Computed values

## Ti4IrRh (P4/mmm)
PET-OMAD-S (machine-learned potential) results
lowest optical phonon frequency at Γ (imaginary shown as negative): 103.0 cm-1

## L12 MnPt3 (Pm-3m), Ga substituting for Mn, 1 in 8
r2SCAN results
lattice parameter a: 3.908 Å
average of the 12 shortest interatomic distances from the doping site: 2.764 Å
change in average atomic volume: 0.057 %

## Zn3Al2O6 (R3m, #160), neutral zinc vacancy (site 2 of 3), 44 atoms per supercell
DD-RSH-CAM results
remark: doubtful
theoretical largest energy gap near the Fermi level: 2.414 eV

## CsHg2InSe4 (I222)
DD-r²SCANH results
theoretical largest energy gap near the Fermi level: 3.127 eV
theoretical energy gap between occupied and unoccupied states: 3.127 eV